{"formula": "baddeleyite (ZrO2)", "case": "(V(O) + Ta(Zr)) complex, charge +1, on the O site with 4 Zr at 2.15 to 2.27 Å, atom: Ta with 6 O at 1.94 to 2.24 Å, part of the defect", "xc": "PBEsol ΔSCF on r2SCAN geometries", "remark": "such values missed their lab check, which had only other elements; the frozen core may make Ta's shifts 10 to 20% too large", "Ta 4f XPS chemical shift vs. Ta on the Zr site (q = +1) [eV]": -0.93}